When an O vacancy with added NH near the interface of amorphous Al2O3 on ZnO(11-20) (0.5 Å into the amorphous Al2O3 from interface 1) is calculated with r2SCAN meta-GGA (remark: one site in one model; one charge is only metastable; the glass itself may hold the carrier; the passivant doesn't stay bonded at the defect; the same calculation in HSE06 missed its lab check), the transition level above valence band of ZnO (+1/0) is 0.01 eV.